Computed values

When the (110) facet of MgPd5Ag4 (space group P4/mmm) (4.5 Å thick layer) is calculated with vdW-DF-C09, the DOS within ~0.2 eV of E_F is 0.507 states/eV per atom. When the (110) facet of MgLaSi2 (space group I41/amd) (4.5 Å thick layer) is calculated with vdW-DF, the DOS within ~0.2 eV of E_F is 0.515 states/eV per atom. When the (111) facet of Ba2Sr6Au (space group Fm-3m) (21.1 Å thick layer) is calculated with r2SCAN+SOC (remark: doubtful), the DOS within ~0.2 eV of E_F is 1.267 states/eV per atom. We ran BEEF-vdW on the (101) facet of Ba5AgZn4 (space group P4/mmm) (11.8 Å thick layer) and found that its DOS within ~0.2 eV of E_F is 0.929 states/eV per atom. When the (100) facet of WRuNi2 (space group I4/mmm) (5.4 Å thick layer) is calculated with DFT (PBEsol), the DOS within ~0.2 eV of E_F is 1.443 states/eV per atom. We ran HSE12s on the (110) facet of Sc4Ni2GaGe4 (space group C2/m) (3.8 Å thick layer) and found that its DOS within ~0.2 eV of E_F is 0.561 states/eV per atom. When the (110) facet of CrMnAl2 (space group P4mm) (6.1 Å thick layer) is calculated with HSEsol, the DOS within ~0.2 eV of E_F is 0.252 states/eV per atom. When the (010) facet of Pt5Al (space group Cmmm) (11.7 Å thick layer) is calculated with hybrid DFT (HSE06) (remark: doubtful), the DOS within ~0.2 eV of E_F is 0.495 states/eV per atom. When the (110) facet of MgY2Se3 (space group I4/mmm) (11.2 Å thick layer) is calculated with HSE12s, the DOS within ~0.2 eV of E_F is 0.347 states/eV per atom. When an atomically thin sheet of Bi3S4 (space group R-3m) (1-layer slab) is calculated with r2SCAN+D3(BJ), the DOS within ~0.2 eV of E_F is 0.311 states/eV per atom. When the (100) facet of WCo2Ni (space group I-4m2) (3.5 Å thick layer) is calculated with DFT (r2SCAN), the DOS within ~0.2 eV of E_F is 0.517 states/eV per atom, the spin polarization ratio near the Fermi energy is 22.88 % and the largest local magnetic moment (spin contribution) is 1.908 μB. When Y2Pt6P (space group R-3m) is calculated with N12, the DOS within ~0.2 eV of E_F is 0.341 states/eV per atom. We ran hybrid DFT (HSE06) on the (110) facet of Ca2LaRh (space group Cmcm) (3.7 Å thick layer) and found that its DOS within ~0.2 eV of E_F is 0.673 states/eV per atom. We ran GAM on the (110) facet of HfFeB4 (space group Cmmm) (11.1 Å thick layer) and found that its DOS within ~0.2 eV of E_F is 0.450 states/eV per atom. We ran WC on a (100)-cut slab of Co2Pd2Ni5 (around 10 Å in thickness, indices relative to the ordered structure's axes) and found that its DOS within ~0.2 eV of E_F is 1.444 states/eV per atom, its spin polarization ratio near the Fermi energy is -78.30 % and its largest local magnetic moment (spin contribution) is 2.093 μB. When the (010) facet of HfZr3Nb (space group P-1) (21.0 Å thick layer) is calculated with v2-sregTM, the DOS within ~0.2 eV of E_F is 1.300 states/eV per atom.